reaction cyclo[C(CH3)N(CH3)SiHN(CH3)]* → SiHN(C(CH3)(NCH3))(CH3)* on Ir(111); optB88-vdW//rev-vdW-DF2 (remark: the same calculation in rev-vdW-DF2 missed its lab check); activation barrier from the adsorbed reactant: 0.86 eV
reaction Rh(EtCp)(chd)* → Rh(cyclo[C(CHCH3)CHCHCHCH])(chd)* + H* on Rh(211), chd: 1,3-cyclohexadiene; optB88-vdW//rev-vdW-DF2 (remark: the same calculation in rev-vdW-DF2 missed its lab check); activation barrier from the adsorbed reactant: 0.81 eV; energy of the transition state relative to the gas-phase reactant: -2.75 eV
dissociation of adsorbed Al(CH₃)₂Cl into adsorbed Al(CH₃)₂ and Cl on Cu(111); optB88-vdW//rev-vdW-DF2 (remark: the same calculation in rev-vdW-DF2 missed its lab check); activation barrier from the adsorbed reactant: 0.31 eV; energy of the transition state relative to the gas-phase reactant: -0.77 eV
F loss from adsorbed Mo(NH₃)F₅ to give Mo(NH₃)F₄* and F* on β-Mo₂N(001) with Mo/N termination; r2SCAN+rVV10//rev-vdW-DF2 (remark: the same calculation in rev-vdW-DF2 missed its lab check; may include the slab's own magnetism; the top lies below the separated reactants or products); activation barrier from the adsorbed reactant: -0.06 eV
the reaction Mo(PF3)2* → Mo(PF3)* + PF3* on Mo(110); optB88-vdW//rev-vdW-DF2 (remark: the same calculation in rev-vdW-DF2 missed its lab check; only an estimate, as no saddle converged); activation barrier from the adsorbed reactant: 0.38 eV
reaction NbH3(Cp)* → NbH3* + (Cp)* on Si-terminated NbSi2(10-12); rev-vdW-DF2 (remark: this method missed its lab check; the surface itself rearranges; only an estimate, as no saddle converged); activation barrier from the adsorbed reactant: 3.03 eV
bond scission of adsorbed Al(CH₃)₂Cl₂ that gives Al(CH₃)Cl₂* and CH₃* on the Al-terminated (100) surface of RuAl; RPBE//rev-vdW-DF2; activation barrier from the adsorbed reactant: 0.23 eV
bond scission in CCHCHCHC* to give CHCHCHC* and a carbon adatom on Ru(0001) with a pre-existing nitrogen adlayer of 3.9 atoms per nm², supercell area of 1.02 nm²; RPBE//rev-vdW-DF2 (remark: the layer rearranges into a higher form than its reference, and a lower one may exist; the search may have missed a lower arrangement of the layer); activation barrier from the adsorbed reactant: 1.85 eV; reverse activation barrier from the separately adsorbed products: 0.63 eV; energy of the transition state less that on the clean surface, both relative to the gas: 1.21 eV